With DFT-PBE, we obtain for C11b WSi2 (100) (6.5 Å film) a DOS near EF (about ±0.2 eV) of 0.711 states/eV per atom.
With PBE+D3(BJ), we obtain for a sheet of NbW2S6 (space group Cm) (2 layers) a DOS near EF (about ±0.2 eV) of 0.370 states/eV per atom.
With DFT-r2SCAN, we obtain for TaSi (0001) (space group P6_3/mmc, hexagonal) (14.8 Å film) (remark: doubtful) a DOS near EF (about ±0.2 eV) of 0.549 states/eV per atom.
Calculations on a 2D form of NbS2 (space group P-3m1, trigonal) (3 layers) with PBE+D2 yield a DOS near EF (about ±0.2 eV) of 0.558 states/eV per atom.
Calculations on FeTiSb (110) (space group F-43m, cubic) (8.3 Å film) with DFT-PBEsol yield a DOS near EF (about ±0.2 eV) of 0.821 states/eV per atom, a spin polarisation in the vicinity of the Fermi level of -27.32 % and a maximum spin magnetic moment on a single atom of 1.646 μ_B.
Calculations on AlRu2Nb (space group Fm-3m, cubic) with DFT-PBEsol yield a DOS near EF (about ±0.2 eV) of 0.083 states/eV per atom.
Calculations on a sheet of TiVSe2Te2 (space group Pm) (2 layers) with DFT (LDA) yield a DOS near EF (about ±0.2 eV) of 0.671 states/eV per atom, a spin polarisation in the vicinity of the Fermi level of 33.08 % and a maximum spin magnetic moment on a single atom of 0.882 μ_B.
Calculations on Mo2WTa (110) (space group Fm-3m, cubic) (4.5 Å film) with PW91 yield a DOS near EF (about ±0.2 eV) of 0.971 states/eV per atom.
With DFT-PBE, we obtain for the (11-20) surface of Au2Ge2Te5 (space group P-3m1) (6.3 Å film) (remark: doubtful) a DOS near EF (about ±0.2 eV) of 0.381 states/eV per atom.
With r2SCAN+SOC, we obtain for NbTiSi4 (space group F222, orthorhombic) a DOS near EF (about ±0.2 eV) of 0.240 states/eV per atom.
With DFT-PBE, we obtain for face-centered cubic Pd (001) (9.9 Å film) a DOS near EF (about ±0.2 eV) of 2.182 states/eV per atom.
Calculations on VSi (space group Amm2) with revPBE yield a DOS near EF (about ±0.2 eV) of 0.562 states/eV per atom and an average Fermi velocity of 4.337 10⁵ m/s.
With RPBE, we obtain for Al3CoTi2 (space group P4mm, tetragonal) a DOS near EF (about ±0.2 eV) of 0.812 states/eV per atom.
With DFT-PBEsol, we obtain for orthorhombic OsB2 (space group Pmmn, orthorhombic) a DOS near EF (about ±0.2 eV) of 0.207 states/eV per atom.
Calculations on the (11-20) surface of MoP (space group P-6m2) (9.6 Å film) with vdW-DF-C09 yield a DOS near EF (about ±0.2 eV) of 0.898 states/eV per atom.
With DFT-PBE, we obtain for a (001)-oriented film of Co (about 12 Å thick, with Fe for the outermost Co) a DOS near EF (about ±0.2 eV) of 1.212 states/eV per atom, a spin polarisation in the vicinity of the Fermi level of -70.38 % and a maximum spin magnetic moment on a single atom of 2.758 μ_B.
Calculations on AuSr2C (space group Cmcm, orthorhombic) with DFT-PBE yield a DOS near EF (about ±0.2 eV) of 0.695 states/eV per atom.
Calculations on Ni2AsSb (space group P-6m2, hexagonal) with DFT-PBEsol yield a DOS near EF (about ±0.2 eV) of 0.527 states/eV per atom and an average Fermi velocity of 5.775 10⁵ m/s.
With DFT-PBE, we obtain for SnNiCoSi (110) (space group P4mm, tetragonal) (4.5 Å film) a DOS near EF (about ±0.2 eV) of 0.917 states/eV per atom.
With DFT-PBEsol, we obtain for a (110) film of FePt (about 8 Å thick, with Mo for the outermost Fe) (remark: doubtful) a DOS near EF (about ±0.2 eV) of 0.884 states/eV per atom, a spin polarisation in the vicinity of the Fermi level of -50.13 % and a maximum spin magnetic moment on a single atom of 2.533 μ_B.
Calculations on TiZrC2 (11-20) (space group R-3m, rhombohedral) (9.6 Å film) with DFT (LDA) yield a DOS near EF (about ±0.2 eV) of 0.370 states/eV per atom.
With DFT-PBE, we obtain for the (110) surface of ZrTiSi4 (space group F222) (4.3 Å film) (remark: doubtful) a DOS near EF (about ±0.2 eV) of 0.438 states/eV per atom.
Calculations on Al2Co2Ti (space group I4mm, tetragonal) with revPBE yield a DOS near EF (about ±0.2 eV) of 0.717 states/eV per atom.
With DFT-PBEsol, we obtain for the (110) surface of PdNi3 (space group Pmmm) (4.1 Å film) a DOS near EF (about ±0.2 eV) of 1.956 states/eV per atom, a spin polarisation in the vicinity of the Fermi level of -77.80 % and a maximum spin magnetic moment on a single atom of 0.745 μ_B.